a vacuum-separated HfO2 (111) slab containing 3 cation planes and constructed from the non-centrosymmetric orthorhombic structure (space group Pca2_1) (polar axis c, bare) was studied in LDA on r2SCAN+rVV10 geometries (remark: not checked against measurements; includes the effect of the field from its faces' net charge), where its surface excess energy per unit area relative to the parent crystal, averaged over both sides equals 1.588 J m-2 and its E − E(bulk monoclinic P21/c) equals 790.7 meV per cation.
a free-standing (111) film of 5 cation layers cut from polar orthorhombic (Pca21) Hf0.5Zr0.5O2 (polar axis c, Hf and Zr in alternate planes, 1×2 cell, with 3 × (OH⁻ added on the positive face and H⁺ added on the negative face) per 91 Å² cell) was studied in LDA on r2SCAN+rVV10 geometries (remark: not checked against measurements; includes the effect of the field from its faces' net charge), where its slab energy in excess of the bulk crystal and free H2O at 0 K, divided by the total area of both surfaces equals 1.000 J m-2, its formation energy relative to monoclinic P21/c bulk and gas-phase H2O at 0 K equals 326.6 meV per cation and its ΔE_rxn per pair of charges added to the faces (clean-slab reference, H2O consumed, exothermic if negative) equals -2.230 eV.
Within HSE06 on r2SCAN+rVV10 geometries, a vacuum-separated ZrO2 (010) slab containing 2 cation planes and constructed from the non-centrosymmetric orthorhombic structure (space group Pca2_1) (polar axis c, with 2 × (O replaced by 2 F) on each face per 27 Å² cell) (remark: not checked against measurements; the film left that phase as it relaxed, and what it became depends on the search) is found to have an area-normalized excess energy ΔE/2A (average of both faces, relative to the crystal and free HF and H2O at 0 K) of -1.457 J m-2, an E − E_ref (ref.: bulk monoclinic P21/c with isolated HF and H2O at 0 K) of -1156.6 meV per cation and a magnitude of the vacuum potential step across the slab of 0.00 eV.